compound & case & functional & remark & result \\
\hline
elementary step SiHCl$_{3}$* → SiHCl$_{2}$* + Cl* on the F-precovered (5.1 per nm²) Si-terminated IrSi(011) surface, axes b < a < c & in-plane cell area 1.57 nm² & RPBE//rev-vdW-DF2 & not checked against measurements & ΔE$_{rxn}$ (species adsorbed separately) 0.23 eV \\
dried amorphous SiO$_{2}$ substrate with exposed, strained silicon sites and 1.4 × 10¹⁴ free OH groups per cm² & C atom (bonded to 3 H and N; one of 10 alike) of intact adsorbed Ta(NMe2)5, coverage 0.69 × 10¹⁴ cm⁻² & HSE06 ΔSCF on r²SCAN+rVV10 geometries & not checked against measurements; one small patch, and a learned potential made the glass; the surface is metastable, as it has a lower form; at best metastable, as a reacted form is lower & C 1s core-level shift vs. C bonded to 3 H and N in gas-phase Ta(NMe2)5 1.07 eV \\
Al$_{2}$O$_{3}$/Ge(001) & O atom (bonded to 2 Al at 1.87 to 1.90 Å and 1 Ge at 1.91 Å; 3.4 Å from the defect's centre; 1.3 Å into the amorphous Al2O3 from the interface) at a Ge dangling bond (backed by three Ge) with N in place of the Ge (charge -1; spin moment 1 μB; 1.1 Å into the Ge from the interface) in a stack & HSE06 ΔSCF & atoms' shifts narrowly missed their lab check; one small model of the interface; the mean of any spin-split line & ΔBE (O 1s, same atom, with defect minus without) -0.48 eV \\
cleavage of SiHCl$_{3}$* into SiCl$_{3}$* and H* on NiSi(111) with Ni/Si termination and 1.9 preadsorbed EtCp per nm² & in-plane cell area 1.54 nm² & RPBE//rev-vdW-DF2 & the saddle is mainly another motion than the bond's breaking; the clean surface's cell may differ in width & TS energy shift, covered minus clean surface, gas-referenced -0.05 eV \\
hydroxylated bixbyite In2O3(111), with 3.4 bridging OH per nm² & reaction O-H* + InEt2(hmds) → O-InEt2* + SiMe3(NHSiMe3) (first ligand exchange; hmds = bis(trimethylsilyl)amido), 1.78 nm² cell & r²SCAN+rVV10 & this method missed its lab check on barriers; the path ends above the lowest product, and the step's own rise may be far lower & overall reaction barrier, maximum energy rise from any state to a subsequent state, including product desorption 1.89 eV \\
polar orthorhombic (Pca21) Hf0.5Zr0.5O2 with Ce on 6.25% of the cation sites & clamped to the polar phase's (001) plane at +3% biaxial strain, in its own lowest orientation, one quasi-random Hf15Zr15Ce2O64 cell & HSE06 on r²SCAN+rVV10 geometries & not checked against measurements & offset of the highest occupied level from that of the polar Pca2_1 film, aligned at the anions -0.01 eV; E$_{CBM}$ − E$_{CBM}$(polar Pca21 film), aligned at the anions 0.07 eV \\
OH-terminated m-HfO$_{2}$($\bar{1}$11) (terminal OH: 2.3 nm⁻², bridging OH: 2.3 nm⁻²) & C atom (bonded to H and C, and to O of the surface) of intact adsorbed C2H2, coverage 0.76 × 10¹⁴ cm⁻² & r²SCAN ΔSCF on r²SCAN+rVV10 geometries & its lab check passed, but had no case like this; a bond of the surface opens & binding energy E$_{b}$ of the carbon 1s level with respect to the vacuum level of the surface without adsorbates (calibrated to one measured line) 290.49 eV \\
surface reaction HCHO* → HCO* + H* over Mo(110) in the presence of 2.3 adsorbed acac groups per nm² & 1.75 nm² cell, acac: acetylacetonate & optB88-vdW//rev-vdW-DF2 & the same calculation in rev-vdW-DF2 missed its lab check on clean surfaces' barriers; the layer rearranges into a higher form than its reference, and a lower one may exist; the layer has a lower arrangement that the search missed & activation energy of the reverse reaction from the separately adsorbed products 0.70 eV \\
polar orthorhombic (Pca21) Hf0.5Zr0.5O2 with Sr on 3.12% of the cation sites, compensating vacancies on 1.56% of the O sites and uncompensated vacancies on 1.56% of the O sites & stress-free, one quasi-random Zr16Hf15SrO62 cell & DFT-LDA & not checked against measurements & Hill average of the bulk modulus, K$_{H}$ 225 GPa; modulus of rigidity (Hill average) 104 GPa \\
β-Ga$_{2}$O$_{3}$ & Al$_\text{Ga}$-Be$_\text{Ga}$ complex, charge +1, spin 1, on the Ga site with 4 O at a mean 1.84 Å and the Ga site with 6 O at a mean 2.00 Å, about C1 symmetry, nucleus: O with 1 Be at 1.73 Å and 2 Ga at 1.93 to 2.13 Å, 2.67 Å from the atom with the most spin & HSE & - & oxygen-17 hyperfine interaction tensor eigenvalue closest to zero 24.7 MHz; ¹⁷O principal hyperfine coupling constant (middle by magnitude) 24.8 MHz; ¹⁷O A-tensor eigenvalue of largest magnitude -149 MHz; core-polarisation term of the isotropic ¹⁷O HFCC 49.9 MHz \\
interstitial hydrogen near the interfaces of Si$_{3}$N$_{4}$ with the two polar faces of GaN & Ga-face (0001) GaN against a-Si$_{3}$N$_{4}$, interface 1, 5.0 Å into the amorphous side, neighbours 1 N (charge +1) or 1 Si (charge -1) & r²SCAN & one site in one model; its depth differs with its charge; the same calculation in HSE06 missed its lab check & defect effective U parameter centered on charge state 0 -2.97 eV \\
LiF(100) slab & ligand transfer F* + AlH(CH3)2 → H* + AlF(CH3)2, which hands H to a top Li atom (originally bonded to 5 F), surface area of 1.18 nm² per cell & HSE06-D3(BJ)//r²SCAN+rVV10 & r2SCAN+rVV10 missed its lab check on barriers; no saddle was found; the ligand ends on another atom & energy barrier from the adsorbed state 2.18 eV \\